| Crystal | Space group | Case | Method | Remark | Result |
|---|---|---|---|---|---|
| Cu | Fm-3m | Al-Ti pair (Al on Cu's site and Ti on Cu's site), 108-site supercell, 4.41 Å apart, on lattice sites 4.37 Å apart, sharing 2 host neighbours | PBEsol on rescaled r2SCAN geometries | the same calculation in r2SCAN missed its lab check on indium's pairs in Cu and Ag | pair binding energy (positive when binding is favorable) 0.003 eV |
| cubic Al (aluminum) | #225 | Ti-B pair (Ti on Al's site and interstitial B), 108-site supercell | r²SCAN | not checked against measurements; the interaction reaches far, so further shells and periodic images may matter | binding energy of the lowest-energy configuration found (positive = attractive) 0.313 eV |
| one Ir atom on a perfect, vacancy-free 1T-ZrS$_{2}$ ML sheet (freestanding) | - | - | RPBE on r2SCAN+rVV10 geometries | the same calculation in r2SCAN+rVV10 missed its lab check | −ΔE$_{ads}$ at the most stable site, relative to the free atom 4.57 eV |
| W single atom + 21.8° 5/7 tilt GB (B-B bonds) in free-standing h-BN monolayer | - | - | RPBE on r2SCAN+rVV10 geometries | the same calculation in r2SCAN+rVV10 missed its lab check | −ΔE$_{ads}$ at the most stable site, relative to the free atom 0.57 eV; transition-state energy for penetration relative to the free atom 0.74 eV; ΔE$_{min}$ (ref. adatom on pristine sheet) -0.68 eV; energy at the through-sheet saddle point with respect to an adatom on the defect-free sheet 0.62 eV |
| one H atom on free-standing pristine monolayer h-BN | - | - | r2SCAN+rVV10 | barely checked against measurements | energy required to remove the atom from its most stable site to the free-atom state 0.07 eV; energy relative to ½ H2 (at its deepest site) 2.26 eV |
| single Ni atom on freestanding monolayer 1H-MoTe$_{2}$ with an O_Te substitutional defect in the upper face | - | - | RPBE on r2SCAN+rVV10 geometries | the same calculation in r2SCAN+rVV10 missed its lab check | −ΔE$_{ads}$ at the most stable site, relative to the free atom 2.58 eV; transition-state energy for penetration relative to the free atom -1.80 eV |
| one Sr atom on a perfect, vacancy-free 1T-SnS$_{2}$ ML sheet (freestanding) | - | - | HSE06+rVV10 on r2SCAN+rVV10 geometries | the same calculation in r2SCAN+rVV10 missed its lab check | −ΔE$_{ads}$ at the most stable site, relative to the free atom 4.31 eV; transition-state energy for penetration relative to the free atom -1.38 eV |
| single Na atom on free-standing monolayer 1H-WSe$_{2}$ with a V_WSe3 vacancy complex (one W and three neighbouring Se, cut from the upper face) | - | - | r2SCAN+rVV10 | this method missed its lab check | −ΔE$_{ads}$ at the most stable site, relative to the free atom 2.32 eV; transition-state energy for penetration relative to the free atom -1.15 eV; most favorable site energy measured from bulk sodium -1.19 eV; formation energy of the pass-through transition state, referenced to bulk Na -0.02 eV; ΔE$_{min}$ (ref. adatom on pristine sheet) -1.52 eV; energy at the through-sheet saddle point with respect to an adatom on the defect-free sheet -0.35 eV |
| Cd (single atom) / free-standing 1L h-BN with one V_B | - | - | HSE06+rVV10 on r2SCAN+rVV10 geometries | the same calculation in r2SCAN+rVV10 missed its lab check | −ΔE$_{ads}$ at the most stable site, relative to the free atom 2.95 eV; transition-state energy for penetration relative to the free atom -1.29 eV; ΔE$_{min}$ (ref. adatom on pristine sheet) -2.78 eV; energy at the through-sheet saddle point with respect to an adatom on the defect-free sheet -1.13 eV |
| single Ca atom on freestanding monolayer 1H-MoS$_{2}$ with an O_S substitutional defect in the upper face | - | - | rev-vdW-DF2 on r2SCAN+rVV10 geometries | the same calculation in r2SCAN+rVV10 missed its lab check; may not be converged | −ΔE$_{ads}$ at the most stable site, relative to the free atom 2.05 eV; transition-state energy for penetration relative to the free atom 4.07 eV; ΔE$_{min}$ (ref. adatom on pristine sheet) -0.70 eV; energy at the through-sheet saddle point with respect to an adatom on the defect-free sheet 5.42 eV |
| single Rh atom on S-deficient freestanding monolayer 1T-TiS$_{2}$, with a closest pair of S atoms removed from the top and bottom surfaces | - | - | RPBE on r2SCAN+rVV10 geometries | the same calculation in r2SCAN+rVV10 missed its lab check; includes a lasting relaxation of the sheet; the empty opening is metastable | −ΔE$_{ads}$ at the most stable site, relative to the free atom 4.38 eV; transition-state energy for penetration relative to the free atom -3.68 eV; ΔE$_{min}$ (ref. adatom on pristine sheet) -0.28 eV; energy at the through-sheet saddle point with respect to an adatom on the defect-free sheet 0.41 eV |
| one Sc atom on free-standing graphene with a six-atom hole (one ring) | - | - | HSE06+rVV10 on r2SCAN+rVV10 geometries | the same calculation in r2SCAN+rVV10 missed its lab check | −ΔE$_{ads}$ at the most stable site, relative to the free atom 8.88 eV; ΔE$_{min}$ (ref. adatom on pristine sheet) -7.68 eV |
| one Bi atom on suspended graphene with a V2 defect whose 4 dangling-bond atoms are exchanged alternately for N and O | - | - | HSE06+rVV10 on r2SCAN+rVV10 geometries | the same calculation in r2SCAN+rVV10 missed its lab check; may not be converged | −ΔE$_{ads}$ at the most stable site, relative to the free atom 0.38 eV; ΔE$_{min}$ (ref. adatom on pristine sheet) -0.18 eV |
| Mg (single atom) / free-standing 1L h-BN with one V_B | - | - | r2SCAN+rVV10 | this method missed its lab check | −ΔE$_{ads}$ at the most stable site, relative to the free atom 6.13 eV; transition-state energy for penetration relative to the free atom -4.87 eV; most favorable site energy measured from bulk magnesium -4.32 eV; formation energy of the pass-through transition state, referenced to bulk Mg -3.05 eV; ΔE$_{min}$ (ref. adatom on pristine sheet) -5.99 eV; energy at the through-sheet saddle point with respect to an adatom on the defect-free sheet -4.73 eV |
| one Ni atom on free-standing monolayer h-BN with a single B vacancy, at 2% biaxial tension | - | - | rev-vdW-DF2 on r2SCAN+rVV10 geometries | the same calculation in r2SCAN+rVV10 missed its lab check | −ΔE$_{ads}$ at the most stable site, relative to the free atom 8.14 eV; transition-state energy for penetration relative to the free atom -7.37 eV; ΔE$_{min}$ (ref. adatom on pristine sheet) -6.90 eV; energy at the through-sheet saddle point with respect to an adatom on the defect-free sheet -6.13 eV |
| single Mo adatom on suspended single-layer 1H-MoS$_{2}$ containing one S vacancy in its upper face, at 4% biaxial tension | - | - | HSE06+rVV10 on r2SCAN+rVV10 geometries | the same calculation in r2SCAN+rVV10 missed its lab check | −ΔE$_{ads}$ at the most stable site, relative to the free atom 4.55 eV; ΔE$_{min}$ (ref. adatom on pristine sheet) -2.65 eV |